BaFeN$_3$ (space group C2/m, #12)
functional: DFT (PBEsol)
min. optical phonon freq. at Γ (imag. as negative): 68.95 1/cm

LaMn$_2$GeSi (space group I4mm, #107)
functional: DFT (PBEsol)
min. optical phonon freq. at Γ (imag. as negative): 139.8 1/cm

Ba$_2$GaAsP (space group Pmmn, #59)
functional: DFT (PBEsol)
min. optical phonon freq. at Γ (imag. as negative): 46.57 1/cm

Pb4SnSe2Te3 (space group Imm2)
functional: DFT (PBEsol)
min. optical phonon freq. at Γ (imag. as negative): -64.82 1/cm

Ir$_3$Zn$_7$ (space group C2/m, #12)
functional: DFT (PBEsol)
min. optical phonon freq. at Γ (imag. as negative): 48.31 1/cm

HfZrRuRh (space group F$\bar{4}$3m, #216)
functional: MACE-MPA-0 (machine-learned potential)
min. optical phonon freq. at Γ (imag. as negative): 119.5 1/cm

MgYRh4Sb2 (space group R-3m)
functional: DFT (PBEsol)
min. optical phonon freq. at Γ (imag. as negative): 62.16 1/cm

In$_5$NP$_3$As (space group R3m, #160)
functional: DFT (PBEsol)
min. optical phonon freq. at Γ (imag. as negative): 32.78 1/cm